rhombohedral CaNi2TeO6 (R3) by r2SCAN+U => maximum phonon frequency 711 1/cm, highest zone-center longitudinal optical phonon frequency 709 1/cm, DOS-weighted average phonon frequency ωav 367 1/cm, Debye temperature from the first moment of the phonon density of states 704 K, largest gap in the vibrational density of states (VDOS) 44 1/cm, zero-point energy (ZPE) 68.3 meV per atom
cubic TiMnCoSi (F-43m) by r²SCAN => maximum phonon frequency 455 1/cm, highest zone-center longitudinal optical phonon frequency 431 1/cm, DOS-weighted average phonon frequency ωav 286 1/cm, Debye temperature from the first moment of the phonon density of states 549 K, largest gap in the vibrational density of states (VDOS) 0 1/cm, zero-point energy (ZPE) 53.2 meV per atom
trigonal SrCo2F6 (P-31m) by r2SCAN+U => maximum phonon frequency 477 1/cm, highest zone-center longitudinal optical phonon frequency 477 1/cm, DOS-weighted average phonon frequency ωav 245 1/cm, Debye temperature from the first moment of the phonon density of states 469 K, largest gap in the vibrational density of states (VDOS) 0 1/cm, zero-point energy (ZPE) 45.5 meV per atom
monoclinic FrBaSbS4 (P2_1/m) by r2SCAN+rVV10 => maximum phonon frequency 413 1/cm, highest zone-center longitudinal optical phonon frequency 413 1/cm, DOS-weighted average phonon frequency ωav 158 1/cm, Debye temperature from the first moment of the phonon density of states 302 K, largest gap in the vibrational density of states (VDOS) 142 1/cm, zero-point energy (ZPE) 29.3 meV per atom
monoclinic Sb2S3 (C2/m) by r2SCAN+rVV10 => maximum phonon frequency 352 1/cm, highest zone-center longitudinal optical phonon frequency 352 1/cm, DOS-weighted average phonon frequency ωav 172 1/cm, Debye temperature from the first moment of the phonon density of states 330 K, largest gap in the vibrational density of states (VDOS) 0 1/cm, zero-point energy (ZPE) 32.0 meV per atom [lab value: Sb2S3 (phase not stated): Debye temperature = 310 K (80 K)]
monoclinic BiSe2 (C2/m) by r2SCAN+rVV10 => maximum phonon frequency 244 1/cm, DOS-weighted average phonon frequency ωav 109 1/cm, Debye temperature from the first moment of the phonon density of states 210 K, largest gap in the vibrational density of states (VDOS) 44 1/cm, zero-point energy (ZPE) 20.3 meV per atom, specific heat at constant volume at 298 K 0.198 J/(g K)
layered double perovskite Cs4CdSb2Cl12 by r2SCAN+rVV10 => maximum phonon frequency 304 1/cm, DOS-weighted average phonon frequency ωav 111 1/cm, Debye temperature from the first moment of the phonon density of states 214 K, largest gap in the vibrational density of states (VDOS) 16 1/cm, zero-point energy (ZPE) 20.7 meV per atom, specific heat at constant volume at 298 K 0.349 J/(g K)
orthorhombic La2ScTaO7 (Imma) by r²SCAN => maximum phonon frequency 842 1/cm, DOS-weighted average phonon frequency ωav 318 1/cm, Debye temperature from the first moment of the phonon density of states 610 K, largest gap in the vibrational density of states (VDOS) 37 1/cm, zero-point energy (ZPE) 59.2 meV per atom, specific heat at constant volume at 298 K 0.357 J/(g K)
orthorhombic Pb5ZrTi4O15 (Cmm2) by r²SCAN => maximum phonon frequency 866 1/cm, highest zone-center longitudinal optical phonon frequency 835 1/cm, DOS-weighted average phonon frequency ωav 303 1/cm, Debye temperature from the first moment of the phonon density of states 581 K, largest gap in the vibrational density of states (VDOS) 20 1/cm, zero-point energy (ZPE) 56.3 meV per atom
monoclinic CaNbF6 (C2/m) by r²SCAN => maximum phonon frequency 650 1/cm, highest zone-center longitudinal optical phonon frequency 650 1/cm, DOS-weighted average phonon frequency ωav 240 1/cm, Debye temperature from the first moment of the phonon density of states 461 K, largest gap in the vibrational density of states (VDOS) 13 1/cm, zero-point energy (ZPE) 44.7 meV per atom
huntite-type CeSc3(BO3)4 by r2SCAN+U => maximum phonon frequency 1408 1/cm, highest zone-center longitudinal optical phonon frequency 1405 1/cm
cubic AlF3 (Im-3) by r²SCAN => maximum phonon frequency 807 1/cm, highest zone-center longitudinal optical phonon frequency 807 1/cm, DOS-weighted average phonon frequency ωav 386 1/cm, Debye temperature from the first moment of the phonon density of states 741 K, largest gap in the vibrational density of states (VDOS) 0 1/cm, zero-point energy (ZPE) 71.8 meV per atom
CdIn2SnAs4 (I-42m) by r2SCAN+rVV10 (remark: may be too low, without LO-TO splitting) => maximum phonon frequency 232 1/cm
Sr3MnAs3 (Pnma) by r2SCAN+rVV10 => maximum phonon frequency 218 1/cm, DOS-weighted average phonon frequency ωav 127 1/cm, Debye temperature from the first moment of the phonon density of states 243 K, largest gap in the vibrational density of states (VDOS) 11 1/cm, zero-point energy (ZPE) 23.5 meV per atom, specific heat at constant volume at 298 K 0.311 J/(g K)
KNaPrTaO5 (P4/nmm) by r²SCAN => maximum phonon frequency 853 1/cm, highest zone-center longitudinal optical phonon frequency 853 1/cm, DOS-weighted average phonon frequency ωav 305 1/cm, Debye temperature from the first moment of the phonon density of states 585 K, largest gap in the vibrational density of states (VDOS) 61 1/cm, zero-point energy (ZPE) 56.7 meV per atom
tetragonal CaSbSe2F (P4/nmm) by r2SCAN+rVV10 (remark: may be too low, without LO-TO splitting) => maximum phonon frequency 351 1/cm
orthorhombic Mg3VO4 (Cmmm) by r2SCAN+U => maximum phonon frequency 684 1/cm, highest zone-center longitudinal optical phonon frequency 684 1/cm, DOS-weighted average phonon frequency ωav 386 1/cm, Debye temperature from the first moment of the phonon density of states 741 K, largest gap in the vibrational density of states (VDOS) 0 1/cm, zero-point energy (ZPE) 71.8 meV per atom
triclinic Cu2Mg(PO4)2 (P1) by r²SCAN => maximum phonon frequency 1184 1/cm, highest zone-center longitudinal optical phonon frequency 1180 1/cm, DOS-weighted average phonon frequency ωav 476 1/cm, Debye temperature from the first moment of the phonon density of states 913 K, largest gap in the vibrational density of states (VDOS) 254 1/cm, zero-point energy (ZPE) 88.5 meV per atom
hexagonal ScPtIn (P-62m) by r²SCAN => maximum phonon frequency 226 1/cm, DOS-weighted average phonon frequency ωav 131 1/cm, Debye temperature from the first moment of the phonon density of states 252 K, largest gap in the vibrational density of states (VDOS) 0 1/cm, zero-point energy (ZPE) 24.4 meV per atom, specific heat at constant volume at 298 K 0.203 J/(g K)
Cu3VSeS3 (R3m) by r²SCAN => maximum phonon frequency 457 1/cm, highest zone-center longitudinal optical phonon frequency 454 1/cm, DOS-weighted average phonon frequency ωav 221 1/cm, Debye temperature from the first moment of the phonon density of states 423 K, largest gap in the vibrational density of states (VDOS) 79 1/cm, zero-point energy (ZPE) 41.0 meV per atom
tetragonal Ba2CrMoO6 (I4/mmm) by r2SCAN+U => maximum phonon frequency 762 1/cm, DOS-weighted average phonon frequency ωav 320 1/cm, Debye temperature from the first moment of the phonon density of states 614 K, largest gap in the vibrational density of states (VDOS) 74 1/cm, zero-point energy (ZPE) 59.5 meV per atom, specific heat at constant volume at 298 K 0.387 J/(g K)
rhombohedral Sr3EuRhO6 (R-3c) by r²SCAN => maximum phonon frequency 578 1/cm, highest zone-center longitudinal optical phonon frequency 572 1/cm, DOS-weighted average phonon frequency ωav 278 1/cm, Debye temperature from the first moment of the phonon density of states 533 K, largest gap in the vibrational density of states (VDOS) 13 1/cm, zero-point energy (ZPE) 51.7 meV per atom
tetragonal Li2BaSiS4 (I-42m) by r²SCAN => maximum phonon frequency 551 1/cm, highest zone-center longitudinal optical phonon frequency 551 1/cm, DOS-weighted average phonon frequency ωav 247 1/cm, Debye temperature from the first moment of the phonon density of states 474 K, largest gap in the vibrational density of states (VDOS) 99 1/cm, zero-point energy (ZPE) 45.9 meV per atom
O3-NaFeO2 by r2SCAN+U => maximum phonon frequency 586 1/cm, highest zone-center longitudinal optical phonon frequency 578 1/cm, DOS-weighted average phonon frequency ωav 326 1/cm, Debye temperature from the first moment of the phonon density of states 626 K, largest gap in the vibrational density of states (VDOS) 0 1/cm, zero-point energy (ZPE) 60.7 meV per atom